compound; symmetry; system; theory; remark; result
quartz (silicon(IV) oxide); P3221; (As_Si–H_i) defect complex, μ_tot(q = +2) = 0 μB, μ_tot(q = +1) = 1 μB; DD-r2SCAN; "it has rearranged away from the named sites; one charge is never the lowest (negative U); the pair isn't bound at some charges"; "mass-weighted displacement ΔQ between the charge states (+2/+1) 5.67 amu^½ Å; largest displacement of an atom between the charge states (+2/+1) 0.84 Å"
wurtzite gallium mononitride; -; Ru_i, net magnetization 1 μB (q = +1), 0 μB (q = 0), metastable geometry for q = 0; HSE06 hybrid DFT; "one charge is never the lowest (negative U); one charge would lose its carrier to a band"; "mass-weighted displacement ΔQ between the charge states (+1/0) 6.32 amu^½ Å; largest displacement of an atom between the charge states (+1/0) 0.44 Å"
m-hafnium dioxide; -; Rh_i, μ_tot(q = 0) = 1 μB, μ_tot(q = -1) = 0 μB; DD-r2SCAN; one charge is never the lowest (negative U); "mass-weighted displacement ΔQ between the charge states (0/-1) 8.79 amu^½ Å; largest displacement of an atom between the charge states (0/-1) 0.75 Å"
indium gallium zinc oxide (InGaZnO4); P2/m; Rh_Ga, ordered-cation model, N↑ − N↓ equivalent to 2 μB at q = 0 and 1 μB at q = -1; DD-r2SCAN; -; "mass-weighted displacement ΔQ between the charge states (0/-1) 3.50 amu^½ Å; largest displacement of an atom between the charge states (0/-1) 0.21 Å"
diamond cubic elemental silicon; Fd-3m; (V_Si–V_Si) defect complex, μ_tot(q = -1) = 1 μB, μ_tot(q = -2) = 0 μB; DD-r2SCAN; "the spin is unsure; may be a broken-symmetry spin state"; "mass-weighted displacement ΔQ between the charge states (-1/-2) 3.04 amu^½ Å; largest displacement of an atom between the charge states (-1/-2) 0.25 Å"
β-trisilicon tetranitride; P63/m; Ir_Si, net magnetization 1 μB (q = -2), 0 μB (q = -3), metastable geometry for q = -2; HISS; the spin is unsure; "mass-weighted displacement ΔQ between the charge states (-2/-3) 4.81 amu^½ Å; largest displacement of an atom between the charge states (-2/-3) 0.74 Å"
4H-carborundum; -; Rh_Si, at a hexagonal (h) Si lattice site, total spin moment 0 μB in the +1 charge state and 1 μB in the 0 charge state; r2SCAN meta-GGA; -; "mass-weighted displacement ΔQ between the charge states (+1/0) 0.67 amu^½ Å; largest displacement of an atom between the charge states (+1/0) 0.09 Å"
monoclinic zirconium oxide; P21/c; S_O, at the O site with 3 Zr neighbors (average distance 2.09 Å), spin moment 0 μB in the +6 charge state and 1 μB in the +5 charge state, with the +5 charge state in a metastable structure; r2SCAN meta-GGA; "it has rearranged away from the named sites; one charge is never the lowest (negative U); an unsure charge correction"; "mass-weighted displacement ΔQ between the charge states (+6/+5) 1.69 amu^½ Å; largest displacement of an atom between the charge states (+6/+5) 0.13 Å"
α-aluminium oxide; -; Se_O, μ_tot(q = +5) = 1 μB, μ_tot(q = +4) = 0 μB; DD-r2SCAN; "it has rearranged away from the named sites; an unsure charge correction"; "mass-weighted displacement ΔQ between the charge states (+5/+4) 2.68 amu^½ Å; largest displacement of an atom between the charge states (+5/+4) 0.25 Å"
monoclinic gallia; -; Ag_Ga, on Ga bonded to 6 O at 2.00 Å on average, magnetization 1 μB per cell at charge -1 and 0 μB per cell at charge -2; HISS; -; "mass-weighted displacement ΔQ between the charge states (-1/-2) 3.53 amu^½ Å; largest displacement of an atom between the charge states (-1/-2) 0.30 Å"